DFT results

Within r2SCAN+rVV10, non-polar orthorhombic (Pbcn) HfO2 with Zr on 25% of the cation sites, with the dopants filling adjacent cation planes in turn, normal to the polar phase's a axis (σ = 0, Hf₂₄Zr₈O₆₄ supercell) is found to have a volume per cation site of 36.59 Å³.
polar o-Hf₀.₅Zr₀.₅O₂ with 12.5% of the cations replaced by Sc and 3.12% of the O sites left vacant as compensation (at zero stress, one Hf₁₄Zr₁₄Sc₄O₆₂ SQS realization, spatially uniform switching, roles of polar and spacer layers exchanged) was studied in r2SCAN+rVV10, where its volume per cation site (at the transition state) equals 33.49 Å³ and its calculated band gap (at the transition state) equals 4.2 eV.
antipolar orthorhombic (Pbca) Hf0.5Zr0.5O2 with Ce on 18.8% of the cation sites (stress-free, one quasi-random Hf13Zr13Ce6O64 cell) was studied in r2SCAN+rVV10, where its volume per cation site equals 34.78 Å³.
polar orthorhombic (Pca21) HfO2 with Er on 6.25% of the cation sites and compensating vacancies on 1.56% of the O sites (stress-free, one quasi-random Hf30Er2O63 cell, uniform polarization reversal through the tetragonal structure) was studied in r2SCAN+rVV10 (remark: the tetragonal structure is distorted; 4f levels left out), where its volume per cation site (at the transition state) equals 33.49 Å³ and its calculated band gap (at the transition state) equals 4.4 eV.
zinc blende GaN doped with 25% Dy on the cation sites (relaxed lattice parameters and positions (zero stress), one Ga₃₆Dy₁₂N₄₈ SQS, no configurational averaging) was studied in r2SCAN+rVV10, where its volume per cation site equals 25.55 Å³.
Within r2SCAN+rVV10, charge-compensated La/Ti co-doped polar orthorhombic ZrO₂ (Pca2_1) with La on 6.25% and Ti on 3.12% of cation sites and vacancies on 1.56% of O sites (at zero stress, one Zr₂₉La₂TiO₆₃ SQS realization, spatially uniform switching, roles of polar and spacer layers exchanged) is found to have a volume per cation site (at the transition state) of 34.48 Å³ and a calculated band gap (at the transition state) of 3.6 eV.
wurtzite GaN with substitutional Zn on 6.25% of cations, charge-compensated by N vacancies on 2.08% of the N sublattice (zero pressure, single Ga₄₅Zn₃N₄₇ SQS realization, lowest switching path found with all atoms free to move independently, 48 f.u.) was studied in r2SCAN+rVV10, where its volume per cation site (at the transition state) equals 23.42 Å³, its c/a ratio (at the transition state) equals 1.647 and its calculated band gap (at the transition state) equals 1.1 eV.
polar orthorhombic HfO₂ (space group 29) with a cation-site Ce fraction of 12.5% ((111) film, -2% biaxial strain, one Hf₂₈Ce₄O₆₄ SQS) was studied in r2SCAN+rVV10, where its volume per cation site equals 33.42 Å³, its mean polar displacement of the anions from their fluorite sites equals 0.274 Å and its mean in-plane stress (positive if tensile) equals -7.8 GPa.
polar orthorhombic (Pca21) HfO2 with Zr on 25% of the cation sites (stress-free, one quasi-random Hf24Zr8O64 cell, uniform polarization reversal with the polar and spacer layers swapping roles) was studied in r2SCAN+rVV10 (remark: another path to the same state is lower), where its volume per cation site (at the transition state) equals 35.46 Å³ and its calculated band gap (at the transition state) equals 5.3 eV.
Within r2SCAN+rVV10, polar orthorhombic (Pca21) Hf0.5Zr0.5O2 with La on 6.25% of the cation sites, Ga on 6.25% of the cation sites and compensating vacancies on 3.12% of the O sites (stress-free, one quasi-random Hf14Zr14La2Ga2O62 cell, uniform polarization reversal with the polar and spacer layers swapping roles) is found to have a volume per cation site (at the transition state) of 33.96 Å³ and a calculated band gap (at the transition state) of 4.1 eV.
Within r2SCAN+rVV10, charge-compensated Y/Gd co-doped polar orthorhombic HfO₂ (Pca2_1) with Y on 6.25% and Gd on 6.25% of cation sites and vacancies on 3.12% of O sites (relaxed lattice parameters and positions (zero stress), one Hf₂₈Y₂Gd₂O₆₂ SQS, no configurational averaging) is found to have a volume per cation site of 33.97 Å³ and a mean polar displacement of the anions from their fluorite sites of 0.246 Å.
zinc blende Al₀.₈₃Sc₀.₁₇N doped with 12.5% Lu on the cation sites (relaxed lattice parameters and positions (zero stress), one Al₃₄Sc₈Lu₆N₄₈ SQS, no configurational averaging) was studied in r2SCAN+rVV10, where its volume per cation site equals 23.38 Å³.
Within r2SCAN+rVV10, antipolar Pbca-HfO₂ with 6.25% of the host cations replaced by tellurium (relaxed lattice parameters and positions (zero stress), one Hf₃₀Te₂O₆₄ SQS, no configurational averaging) is found to have a volume per cation site of 33.25 Å³.
Within r2SCAN+rVV10, polar orthorhombic ZrO₂ (space group 29) with a cation-site Ce fraction of 6.25% (Zr₃₀Ce₂O₆₄ SQS (one configuration), (111) film strained biaxially by -1%, collective polarization reversal, o-t-o path) is found to have a volume per cation site (at the transition state) of 34.13 Å³ and a calculated band gap (at the transition state) of 2.6 eV.
P21/c HfO₂ with 6.25% of the cations replaced by La and 6.25% by Nb (epitaxially strained to the (001) plane of the polar phase at 0% biaxial strain, in its own lowest-energy orientation, single Hf₂₈La₂Nb₂O₆₄ SQS) was studied in r2SCAN+rVV10, where its volume per cation site equals 34.63 Å³ and its mean in-plane stress (positive if tensile) equals -0.8 GPa.
Within r2SCAN+rVV10, scandium-doped GaN, rocksalt phase, doping level 29.2% of cation sites (relaxed lattice parameters and positions (zero stress), one Ga₃₄Sc₁₄N₄₈ SQS, no configurational averaging) is found to have a volume per cation site of 19.90 Å³.